{"compound": "Sr3In11", "space_group": "C2/m", "system": "Tl substituting for In (10-fold site), 1 in 22", "method": "PBEsol", "density of states within about 0.4 eV of the Fermi level [states/eV per atom]": 0.392}
{"compound": "cubic BaFeO3", "space_group": "Pm-3m", "system": "Sb substituting for Fe, 1 in 7", "method": "r2SCAN", "remark": "doubtful", "substitution energy [eV]": -1.4}